Relaxed structures from a DFT study of these cases:
- a large monolayer island on the (211) surface of W (Im-3m); unreconstructed, the step along [01-1] (that of faces tilted towards (111)) and the step along [0-11] (that of faces tilted towards (100))
- the step along [-111] on the (211) surface of W (Im-3m); unreconstructed, one layer high
- the step along [01-1] (that of faces tilted towards (111)) on the (211) surface of W (Im-3m); unreconstructed, one layer high
- the step along [0-11] (that of faces tilted towards (100)) on the (211) surface of W (Im-3m); unreconstructed, one layer high

They can include metastable forms, forms that only their symmetry keeps from distorting, and reference structures, such as a clean host or a free molecule. Many lattices were held, and may come from another functional.

A slab (37 W atoms), relaxed in PBEsol:
37
Lattice="4.464 0 0 2.232 10.1057 0 0 0 24.5" pbc="T T F"
W 2.232 1.701 6.195
W 2.232 4.322 6.494
W 2.232 7.074 6.827
W 2.232 9.786 7.108
W 4.464 2.432 7.364
W 4.464 5.152 7.674
W 4.464 7.892 8.029
W 2.232 0.49 8.395
W 2.232 3.237 8.788
W 2.232 5.944 9.112
W 2.232 8.652 9.462
W 4.464 1.248 9.825
W 4.464 3.956 10.158
W 4.464 6.661 10.49
W 4.464 9.365 10.867
W 2.232 1.969 11.225
W 2.232 4.685 11.571
W 2.232 7.392 11.899
W 0 0 12.25
W 4.464 2.713 12.601
W 4.464 5.421 12.929
W 4.464 8.136 13.275
W 2.232 0.741 13.633
W 2.232 3.445 14.01
W 2.232 6.15 14.342
W 2.232 8.858 14.675
W 4.464 1.454 15.038
W 4.464 4.162 15.388
W 4.464 6.869 15.712
W 4.464 9.616 16.105
W 2.232 2.214 16.471
W 2.232 4.953 16.826
W 2.232 7.674 17.136
W 4.464 0.32 17.392
W 4.464 3.031 17.673
W 4.464 5.783 18.006
W 4.464 8.405 18.305

A slab (79 W atoms), relaxed in PBEsol:
79
Lattice="4.464 0 0 2.232 15.544 0 0 0 29.7" pbc="T T F"
W 2.232 2.56 6.231
W 2.232 5.192 6.421
W 2.232 7.912 6.628
W 2.232 10.644 6.855
W 2.232 13.405 7.064
W 4.464 0.572 7.24
W 4.464 3.329 7.369
W 4.464 6.058 7.576
W 4.464 8.793 7.811
W 4.464 11.518 8.017
W 4.464 14.249 8.237
W 2.232 1.431 8.481
W 2.232 4.192 8.759
W 2.232 6.915 8.967
W 2.232 9.642 9.184
W 2.232 12.367 9.397
W 2.232 15.089 9.633
W 4.464 2.263 9.878
W 4.464 4.986 10.097
W 4.464 7.707 10.31
W 4.464 10.436 10.53
W 4.464 13.154 10.749
W 2.232 0.321 10.999
W 2.232 3.044 11.241
W 2.232 5.774 11.475
W 2.232 8.499 11.693
W 2.232 11.221 11.908
W 2.232 13.941 12.126
W 4.464 1.121 12.366
W 4.464 3.846 12.593
W 4.464 6.567 12.815
W 4.464 9.293 13.031
W 4.464 12.021 13.257
W 4.464 14.744 13.482
W 2.232 1.923 13.714
W 2.232 4.65 13.955
W 2.232 7.373 14.176
W 2.232 10.099 14.395
W 2.232 12.822 14.619
W 0 0 14.85
W 4.464 2.722 15.081
W 4.464 5.445 15.305
W 4.464 8.171 15.524
W 4.464 10.894 15.745
W 4.464 13.621 15.986
W 2.232 0.8 16.218
W 2.232 3.523 16.443
W 2.232 6.251 16.669
W 2.232 8.977 16.885
W 2.232 11.698 17.107
W 2.232 14.423 17.334
W 4.464 1.603 17.574
W 4.464 4.323 17.792
W 4.464 7.045 18.007
W 4.464 9.769 18.225
W 4.464 12.5 18.459
W 4.464 15.223 18.701
W 2.232 2.39 18.951
W 2.232 5.108 19.17
W 2.232 7.837 19.39
W 2.232 10.558 19.603
W 2.232 13.281 19.822
W 4.464 0.455 20.067
W 4.464 3.177 20.303
W 4.464 5.902 20.516
W 4.464 8.629 20.733
W 4.464 11.352 20.941
W 4.464 14.113 21.219
W 2.232 1.295 21.463
W 2.232 4.026 21.683
W 2.232 6.751 21.889
W 2.232 9.486 22.124
W 2.232 12.215 22.331
W 2.232 14.972 22.46
W 4.464 2.139 22.636
W 4.464 4.9 22.845
W 4.464 7.632 23.072
W 4.464 10.352 23.279
W 4.464 12.984 23.469

A slab (57 W atoms), relaxed in PBEsol:
57
Lattice="4.464 0 0 2.232 15.544 0 0 0 24.7" pbc="T T F"
W 2.232 1.404 6.231
W 2.232 4.054 6.423
W 2.232 6.777 6.619
W 2.232 9.507 6.842
W 2.232 12.279 7.048
W 2.232 15.004 7.226
W 4.464 2.203 7.364
W 4.464 4.936 7.57
W 4.464 7.669 7.798
W 4.464 10.396 7.997
W 4.464 13.133 8.22
W 2.232 0.308 8.487
W 2.232 3.065 8.757
W 2.232 5.787 8.964
W 2.232 8.513 9.175
W 2.232 11.241 9.382
W 2.232 13.959 9.623
W 4.464 1.136 9.875
W 4.464 3.854 10.095
W 4.464 6.573 10.307
W 4.464 9.3 10.516
W 4.464 12.02 10.732
W 4.464 14.738 10.998
W 2.232 1.921 11.248
W 2.232 4.651 11.479
W 2.232 7.376 11.692
W 2.232 10.1 11.897
W 2.232 12.817 12.107
W 0 0 12.35
W 4.464 2.727 12.593
W 4.464 5.444 12.803
W 4.464 8.168 13.008
W 4.464 10.893 13.221
W 4.464 13.623 13.452
W 2.232 0.806 13.702
W 2.232 3.524 13.968
W 2.232 6.243 14.184
W 2.232 8.971 14.393
W 2.232 11.69 14.605
W 2.232 14.408 14.825
W 4.464 1.585 15.077
W 4.464 4.303 15.318
W 4.464 7.031 15.525
W 4.464 9.757 15.736
W 4.464 12.479 15.943
W 4.464 15.236 16.213
W 2.232 2.411 16.48
W 2.232 5.148 16.703
W 2.232 7.875 16.902
W 2.232 10.608 17.13
W 2.232 13.341 17.336
W 4.464 0.54 17.474
W 4.464 3.265 17.652
W 4.464 6.037 17.858
W 4.464 8.766 18.081
W 4.464 11.49 18.277
W 4.464 14.14 18.469
